Simulation summary

r²SCAN+rVV10 gives Zn_2 on the (101) face of α-cristobalite SiO2, single silanol number 4.9 OH/nm² (most stable isomer lying flat on the surface) a shortest Zn-Zn bond length in the cluster of 2.82 Å, a minimum distance to surface H atoms of 2.60 Å, a Σq_Bader over the cluster atoms of 0.11 e, a total Hirshfeld spin moment of the cluster of 0.0 Bohr magnetons and an adhesion energy relative to the free cluster frozen in its supported geometry (positive = bound) of 0.39 eV.
r²SCAN+rVV10 predicts that 3-atom Zn cluster on clean Ge(100), p(2×2) asymmetric-dimer reconstruction (most stable isomer lying flat on the surface) (remark: may include a change of the surface itself) has a shortest Zn-Zn bond length in the cluster of 2.45 Å, a minimum distance to surface Ge atoms of 2.40 Å, a Σq_Bader over the cluster atoms of 0.70 e, a total Hirshfeld spin moment of the cluster of 0.0 Bohr magnetons and an adhesion energy relative to the free cluster frozen in its supported geometry (positive = bound) of 4.04 eV.
PBEsol gives a 5-atom Zn cluster on bare cubic TaN(100), distorted (lowest flat-lying form) (remark: a soft, vacancy-free slab, unlike the real crystal) a shortest Zn-Zn bond length in the cluster of 2.49 Å, a minimum distance to surface N atoms of 2.18 Å, a Σq_Bader over the cluster atoms of -0.33 e, a total Hirshfeld spin moment of the cluster of 0.0 Bohr magnetons and an adhesion energy relative to the free cluster frozen in its supported geometry (positive = bound) of 4.74 eV.
PBEsol predicts that Zn2 cluster adsorbed on clean RuAl(110) (most stable isomer lying flat on the surface) has a shortest Zn-Zn bond length in the cluster of 2.94 Å, a minimum distance to surface Ru atoms of 2.44 Å, a Σq_Bader over the cluster atoms of 0.22 e, a total Hirshfeld spin moment of the cluster of 0.0 Bohr magnetons and an adhesion energy relative to the free cluster frozen in its supported geometry (positive = bound) of 3.97 eV.